Computed values

Crystal	System	Method	Remark	Result
amorphous In-Zn oxide (In:Zn = 2:1)	In atom (bonded to 6 O; 3.47 Å from the defect) at an O vacancy holding one H (charge +1; as H on metal; the missing O was bonded to 3 In and 1 Zn; nearest metals In at 2.3 Å, In at 2.4 Å, In at 2.4 Å, Zn at 2.7 Å and In at 2.9 Å)	LAK on r2SCAN geometries	such values missed their lab check, which had only other elements; a learned potential made the glass; the structure isn't a minimum in HSE06; includes a lasting rearrangement of the glass	¹¹⁵In quadrupole coupling C_Q (eQV_zz/h) -192 MHz
amorphous indium gallium zinc oxide with an atomic ratio of In:Ga:Zn = 2:3:1	In atom (bonded to 5 O; 3.95 Å from the defect) at interstitial H (charge +1; as a hydroxyl; nearest metals Ga at 2.4 Å, Ga at 2.6 Å, In at 2.7 Å, Ga at 2.8 Å and Ga at 3.0 Å)	HSE06 on r2SCAN geometries	such values missed their lab check, which had only other elements; a learned potential made the glass	¹¹⁵In quadrupole coupling C_Q (eQV_zz/h) 174 MHz
amorphous indium gallium oxide with an atomic In:Ga ratio of 2:1	In atom (bonded to 5 O; to 6 O without the defect; 2.31 Å from the defect) at an O vacancy (charge 0; the missing O was bonded to 4 In; nearest metals In at 1.7 Å, In at 1.9 Å, In at 2.3 Å, In at 2.4 Å and Ga at 3.5 Å)	LAK on r2SCAN geometries	such values missed their lab check, which had only other elements; a learned potential made the glass; it may ionize in a larger cell	¹¹⁵In quadrupole coupling C_Q (eQV_zz/h) 180 MHz
amorphous indium gallium oxide with an atomic In:Ga ratio of 3:1	In atom (bonded to 5 O; to 6 O without the defect; 2.45 Å from the defect) at an O vacancy holding two H (charge +2; as one H on metal and a hydroxyl; the missing O was bonded to 3 In and 1 Ga; nearest metals In at 2.1 Å, Ga at 2.2 Å, In at 2.2 Å, In at 2.5 Å and In at 3.4 Å)	HSE06 on r2SCAN geometries	such values missed their lab check, which had only other elements; a learned potential made the glass	¹¹⁵In quadrupole coupling C_Q (eQV_zz/h) -256 MHz
amorphous indium zinc oxide with an atomic In:Zn ratio of 5:1	In atom (bonded to 6 O at 2.09 to 2.45 Å), quenched structure 6, no defects	r2SCAN with semicore states	such values missed their lab check, which had only other elements; a learned potential made the glass	¹¹⁵In quadrupole coupling C_Q (eQV_zz/h) 252 MHz
amorphous indium gallium zinc oxide with an atomic ratio of In:Ga:Zn = 1:1:2	In atom (bonded to 6 O; to 5 O without the defect; 3.75 Å from the defect) at interstitial H (charge -1; as H on metal; nearest metals Zn at 1.6 Å, Ga at 1.8 Å, Zn at 2.9 Å, Ga at 3.0 Å and Ga at 3.3 Å)	LAK on r2SCAN geometries	such values missed their lab check, which had only other elements; a learned potential made the glass; usually not the lowest form at this charge; includes a lasting rearrangement of the glass	¹¹⁵In quadrupole coupling C_Q (eQV_zz/h) 109 MHz
amorphous In-Zn oxide (In:Zn = 1:3)	In atom (with a share of the trapped electrons; neighbours O at 2.03, 2.15 and 2.17 Å; nearest metal Zn at 2.50 Å; 1.77 Å from the defect) at an O vacancy with one H 3.4 Å away (charge -1; as H on metal; the missing O was bonded to 4 Zn; the metals nearest to the vacant site are In at 1.8 Å, Zn at 1.9 Å, Zn at 1.9 Å, Zn at 2.7 Å and Zn at 3.1 Å)	HSE06 on r2SCAN geometries	such values missed their lab check, which had only other elements; a learned potential made the glass; it may ionize in a larger cell; metals trap two of the electrons, and in HSE06 such forms are almost never as stable as charge +1	¹¹⁵In quadrupole coupling C_Q (eQV_zz/h) -393 MHz; EFG asymmetry parameter η 0.64
amorphous In2O3	In atom (bonded to 6 O at 2.11 to 2.35 Å) (the lower in coupling of 2 such), defect-free, quenched sample 5	LAK on r2SCAN geometries	such values missed their lab check, which had only other elements; a learned potential made the glass	¹¹⁵In quadrupole coupling C_Q (eQV_zz/h) -125 MHz
InGaZnO4 quenched into the amorphous state at 3 K ps⁻¹	In atom (with a share of the trapped electrons; neighbours O at 2.19, 2.19, 2.37 and 2.38 Å; nearest metal Ga at 2.64 Å; 4.89 Å from the defect) at an O vacancy holding one H (charge -1; as H on metal; the missing O was bonded to 1 In, 1 Ga and 1 Zn; nearest metals Zn at 1.7 Å, In at 2.0 Å, Ga at 2.6 Å, Ga at 3.4 Å and Ga at 3.6 Å)	LAK on r2SCAN geometries	such values missed their lab check, which had only other elements; a learned potential made the glass; metals trap two of the electrons, and in HSE06 such forms are almost never as stable as charge +1; the sign means little, as η is near 1	¹¹⁵In quadrupole coupling C_Q (eQV_zz/h) -422 MHz; EFG asymmetry parameter η 0.94
amorphous In-Ga-Zn oxide (In:Ga:Zn = 3:2:1)	In atom (bonded to 5 O and 1 H; to 6 O without the defect; 1.95 Å from the defect) at an O vacancy holding one H (charge -1; as H on metal; the missing O was bonded to 2 In and 1 Ga; nearest metals In at 1.9 Å, In at 2.1 Å, Ga at 2.4 Å, Ga at 3.3 Å and Ga at 3.4 Å)	r²SCAN	such values missed their lab check, which had only other elements; a learned potential made the glass; it may ionize in a larger cell; metals trap two of the electrons, and in HSE06 such forms are almost never as stable as charge +1	¹¹⁵In quadrupole coupling C_Q (eQV_zz/h) 90 MHz; EFG asymmetry parameter η 0.33
amorphous indium gallium oxide with an atomic In:Ga ratio of 1:2	In atom (bonded to 6 O at 2.11 to 2.29 Å), quenched structure 7, no defects	LAK on r2SCAN geometries	such values missed their lab check, which had only other elements; a learned potential made the glass	¹¹⁵In quadrupole coupling C_Q (eQV_zz/h) 106 MHz
amorphous indium gallium zinc oxide with an atomic ratio of In:Ga:Zn = 1:2:1	In atom (bonded to 5 O; to 6 O without the defect; 2.35 Å from the defect) at an O vacancy (charge +2; the missing O was bonded to 2 In, 1 Ga and 1 Zn; nearest metals In at 2.3 Å, In at 2.5 Å, Ga at 2.5 Å, Zn at 2.5 Å and In at 3.3 Å)	LAK on r2SCAN geometries	such values missed their lab check, which had only other elements; a learned potential made the glass	¹¹⁵In quadrupole coupling C_Q (eQV_zz/h) 301 MHz
amorphous In-Ga oxide (In:Ga = 1:1)	In atom (bonded to 5 O at 2.08 to 2.24 Å), defect-free, quenched sample 7	LAK on r2SCAN geometries	such values missed their lab check, which had only other elements; a learned potential made the glass; the sign means little, as η is near 1	¹¹⁵In quadrupole coupling C_Q (eQV_zz/h) 229 MHz
amorphous indium gallium zinc oxide with an atomic ratio of In:Ga:Zn = 2:1:2	In atom (bonded to 4 O; 3.83 Å from the defect) at an O vacancy holding one H (charge -1; as H on metal; the missing O was bonded to 1 In, 1 Ga and 1 Zn; nearest metals Ga at 1.8 Å, Zn at 1.9 Å, Zn at 2.5 Å, In at 2.7 Å and Ga at 3.6 Å)	LAK on r2SCAN geometries	such values missed their lab check, which had only other elements; a learned potential made the glass; it may ionize in a larger cell; metals trap two of the electrons, and in HSE06 such forms are almost never as stable as charge +1	¹¹⁵In quadrupole coupling C_Q (eQV_zz/h) 214 MHz
amorphous In-Ga-Zn oxide (In:Ga:Zn = 5:1:3)	In atom (bonded to 6 O at 2.16 to 2.30 Å), defect-free, quenched sample 6	LAK on r2SCAN geometries	such values missed their lab check, which had only other elements; a learned potential made the glass	¹¹⁵In quadrupole coupling C_Q (eQV_zz/h) -145 MHz
amorphous indium zinc oxide with an atomic In:Zn ratio of 1:2	In atom (with a share of the trapped electrons; neighbours O at 2.08, 2.08, 2.32 and 2.36 Å; nearest metal In at 2.91 Å; 3.43 Å from the defect) at interstitial H (charge -1; as a hydroxyl; nearest metals Zn at 2.5 Å, Zn at 2.6 Å, Zn at 2.7 Å, Zn at 2.8 Å and Zn at 2.9 Å)	HSE06 on r2SCAN geometries	such values missed their lab check, which had only other elements; a learned potential made the glass; it may ionize in a larger cell; metals trap two of the electrons, and in HSE06 such forms are almost never as stable as charge +1; includes a lasting rearrangement of the glass	¹¹⁵In quadrupole coupling C_Q (eQV_zz/h) -342 MHz; EFG asymmetry parameter η 0.76
amorphous indium zinc oxide with an atomic In:Zn ratio of 1:5	In atom (bonded to 5 O at 2.09 to 2.25 Å), quenched structure 3, no defects	LAK on r2SCAN geometries	such values missed their lab check, which had only other elements; a learned potential made the glass; the sign means little, as η is near 1	¹¹⁵In quadrupole coupling C_Q (eQV_zz/h) 243 MHz
amorphous indium gallium oxide with an atomic In:Ga ratio of 1:5	In atom (bonded to 6 O at 2.09 to 2.52 Å), quenched structure 5, no defects	r2SCAN with semicore states	such values missed their lab check, which had only other elements; a learned potential made the glass	¹¹⁵In quadrupole coupling C_Q (eQV_zz/h) 261 MHz
amorphous indium gallium zinc oxide with an atomic ratio of In:Ga:Zn = 2:1:3	In atom (bonded to 5 O; 3.85 Å from the defect) at an O vacancy holding one H (charge -1; as H on metal; the missing O was bonded to 1 In and 3 Zn; nearest metals In at 1.6 Å, Zn at 2.0 Å, Zn at 2.0 Å, Zn at 2.2 Å and Zn at 3.1 Å)	HSE06 on r2SCAN geometries	such values missed their lab check, which had only other elements; a learned potential made the glass; it may ionize in a larger cell; metals trap two of the electrons, and in HSE06 such forms are almost never as stable as charge +1	¹¹⁵In quadrupole coupling C_Q (eQV_zz/h) 136 MHz
amorphous In-Ga-Zn oxide (In:Ga:Zn = 1:3:2)	In atom (with a share of the trapped electrons; neighbours O at 2.20, 2.23, 2.25 and 2.27 Å; nearest metal Ga at 2.69 Å; 4.38 Å from the defect) at interstitial H (charge -1; as a hydroxyl; nearest metals Ga at 2.4 Å, Ga at 2.7 Å, Ga at 2.7 Å, Zn at 2.7 Å and Zn at 2.7 Å)	LAK on r2SCAN geometries	such values missed their lab check, which had only other elements; a learned potential made the glass; metals trap two of the electrons, and in HSE06 such forms are almost never as stable as charge +1; includes a lasting rearrangement of the glass	¹¹⁵In quadrupole coupling C_Q (eQV_zz/h) -218 MHz; EFG asymmetry parameter η 0.71
amorphous indium gallium zinc oxide with an atomic ratio of In:Ga:Zn = 1:4:1	In atom (neighbours O at 2.10, 2.14, 2.14 and 2.18 Å; H at 1.90 Å; nearest metal Ga at 3.20 Å; 1.9 Å from the defect) at interstitial H (charge -1; as H on metal; nearest metals In at 1.9 Å, In at 2.1 Å, Ga at 2.8 Å, In at 3.0 Å and Ga at 3.0 Å)	LAK on r2SCAN geometries	such values missed their lab check, which had only other elements; a learned potential made the glass; usually not the lowest form at this charge	¹¹⁵In quadrupole coupling C_Q (eQV_zz/h) 217 MHz; EFG asymmetry parameter η 0.33
amorphous indium gallium zinc oxide with an atomic ratio of In:Ga:Zn = 3:1:1	In atom (bonded to 7 O; 3.68 Å from the defect) at an O vacancy with one H 4.0 Å away (charge -1; as H on metal; the missing O was bonded to 2 In and 2 Zn; the metals nearest to the vacant site are Ga at 1.6 Å, In at 1.6 Å, Zn at 2.1 Å, Ga at 3.2 Å and Zn at 3.4 Å)	r²SCAN	such values missed their lab check, which had only other elements; a learned potential made the glass; it may ionize in a larger cell; metals trap two of the electrons, and in HSE06 such forms are almost never as stable as charge +1; the sign means little, as η is near 1	¹¹⁵In quadrupole coupling C_Q (eQV_zz/h) -184 MHz; EFG asymmetry parameter η 0.99